DFT results

Crystal  Symmetry  Functional  Theoretical density [g cm⁻³]  Formation energy with respect to competing phases [meV atom⁻¹]  E_coh [eV/atom]  Density of states at the Fermi level [per eV per atom]
Ni6TlInN2  Fm-3m  DFT-r2SCAN  10.13  34  4.23  0.33